With r2SCAN+U, we obtain for NaNiRuO4 (P-1) a net magnetic moment μ of 0.00 Bohr magnetons per atom.

Calculations on NaRuSn4 (I4/mcm) with DFT (r2SCAN) yield a net magnetic moment μ of 0.00 Bohr magnetons per atom.

Calculations on BaPtTl2 (R-3m) with r2SCAN+rVV10 yield a net magnetic moment μ of 0.00 Bohr magnetons per atom.

Calculations on Cu3Fe2CrO6 (C2/m) with r2SCAN+U yield a net magnetic moment μ of 0.00 Bohr magnetons per atom.